Task: estimate the r2SCAN+rVV10 result for InCl3/β-Si3N4(0001) with 6.0 NH2 and 6.0 NH per nm² (coverage 0.67 per nm², intact).
Answer: shortest In-N bond length between adsorbate and surface 2.18 Å and largest change in In–Cl bond distance upon adsorption 0.064 Å